Calculated properties

According to transition-state theory on optB88-vdW//r2SCAN+rVV10, the reaction CH3O3S* + H2O → MeSO3H + OH* at a full inhibitor layer of methanesulfonic acid (bound by MeSO3H + NH2* → CH3SO3* + NH3; 3.4 per nm²) on amorphous Si3N4 with 4.3×10¹⁴ cm⁻² NH2 and 4.3×10¹⁴ cm⁻² NH (10 Pa gas pressure, 1.16 nm² cell) (remark: r2SCAN+rVV10 missed its lab check on layers' densities and losses; its edge-sharing tetrahedra may be unusually reactive; one patch of a glass that a learned potential made; the loss may only thin the layer; the slab has a lower form) has a common logarithm of the net per-site reaction rate in s⁻¹ at 150 °C, competition from other reactions ignored of -13.3, a common logarithm of the net per-site reaction rate in s⁻¹ at 250 °C, competition from other reactions ignored of -10.7, a common logarithm of the net per-site reaction rate in s⁻¹ at 350 °C, competition from other reactions ignored of -8.8 and a common logarithm of the net per-site reaction rate in s⁻¹ at 450 °C, competition from other reactions ignored of -7.5.